DFT results

Compound  Symmetry  Case  Functional  Remark  Result
an extra Cu atom in amorphous Hf2Si2O5N2  -  charge -1, Fermi level at mid-gap, mean over cells' lowest sites  r2SCAN  not checked against measurements; a learned potential made the glass  solution energy relative to bulk Cu 2.35 eV; solution energy relative to an isolated Cu atom -1.55 eV
amorphous indium gallium zinc oxide with an atomic ratio of In:Ga:Zn = 5:1:3  -  O atom (neighbours Zn at 1.97 Å (which has 4 O), In at 2.11 Å (5 O), In at 2.16 Å (6 O), In at 2.52 Å (6 O)), defect-free, melt-quenched sample 1, broadened by 1 eV, energy scale aligned to the experimental peak of ZnO  r2SCAN with a full core hole  such values missed their lab check; a learned potential made the glass  O K-edge XANES onset energy at σ = 0.25 Mb 531.60 eV; absorption-weighted mean photon energy ⟨E⟩ at the O K edge from 528 to 548 eV 538.24 eV; energy of the 1st of 3 peaks in the oxygen K-edge X-ray absorption spectrum 533.2 eV; O K-edge absorption peak energy (2nd of 3 peaks) 535.6 eV; O K-edge absorption peak energy (3rd of 3 peaks) 545.9 eV
a-Al2O3 (7.2 OH/nm²)  -  reaction O-H* + MoO2Cl2 → O-MoO2Cl* + HCl at a full inhibitor layer of bis(dimethylamino)dimethylsilane (bound by SiMe2(NMe2)2 + H* → SiC4H12N* + C2H7N; 1.8 per nm²), less one molecule per cell,, cell footprint 1.11 nm², gas pressure set to 10 Pa  transition-state theory on HSE06-D3(BJ)//r2SCAN+rVV10  not checked against measurements; one patch of a glass that a learned potential made; the slab has a lower form; with estimated vibrations  log10 of the net rate per site in s⁻¹ at 250 °C, for this reaction in the absence of competing ones 4.2; log10 of the net rate per site in s⁻¹ at 400 °C, for this reaction in the absence of competing ones 4.1; log10 of the net rate per site in s⁻¹ at 550 °C, for this reaction in the absence of competing ones 4.0
In-Zn-O in the amorphous phase (In:Zn at. ratio 2:1)  -  In atom (bonded to 6 O; 3.62 Å from the defect) at an O vacancy holding one H (charge +1; as H on metal; the missing O was bonded to 4 In; nearest metals In at 2.1 Å, In at 2.2 Å, In at 2.6 Å, In at 3.0 Å and In at 3.5 Å)  r2SCAN  not checked against measurements; a learned potential made the glass; without the cell's charged background, about 0.2 eV higher per unit of positive charge; with the core hole its sign may differ  In 1s XPS binding energy shift (initial-state approximation) referenced to the mean of all In sites in the defect-free film 0.14 eV; initial-state indium 1s core-electron binding energy minus that of the same atom without the defect 0.10 eV
vacant O site near the boundary between non-crystalline Al2O3 and non-crystalline In3GaZn2O8  -  a-In3GaZn2O8 side of interface 1, d = 0.4 Å  HISS  one site in one model; shallow levels aren't counted; a lower structure may be missing  charge state stable throughout the band gap of amorphous In3GaZn2O8 2 e
Si(NH2)2F-NHSiH3 + NH4⁺/HF2⁻ reaction in water (Si–N cleavage, silicon nitride cluster model)  -  associative alternative to the most favorable pathway found, 1 M etchant as a preformed complex, 3 added explicit waters  r2SCAN-D4/SMD//B3LYP-D4  this method missed its lab check; ωB97M-V's Si-N barriers are far below those from measured etch rates  effective activation Gibbs energy at 25 °C (maximum rise above the lowest preceding minimum, reactants included) 37.5 kJ mol⁻¹
In-Ta co-doped m-Hf0.5Zr0.5O2 (P21/c), 3.12 cat% In and 3.12 cat% Ta  -  fully relaxed Hf15Zr15InTaO64 supercell, one special quasi-random structure  HSE06  not checked against measurements  average ion-clamped dielectric constant ε∞ 4.40
2H-WS2  P63/mmc, #194  Ag(i) center  HSE06  -  closest silver–sulfur distance, charge state +1 2.54 Å; closest silver–sulfur distance, charge state 0 2.53 Å